Calculated properties

Q: What does rev-vdW-DF2 give for the elementary step AlI3* → AlI2* + I* on the Al termination of Al3Ti(110) at 17.9 nm⁻² Ti precoverage (supercell area of 1.4 nm²) (remark: the surface itself rearranges; the program warned about an electronic state; the saddle is mainly another motion than the bond's breaking; further bonds break past the saddle)?
A: The d(Al–I) at the transition state for the bond being cleaved is 3.18 Å, the imaginary frequency of the transition state (magnitude, rigid slab) is 32 cm-1 and the zero-point energy contribution to the forward activation barrier is -0.01 eV.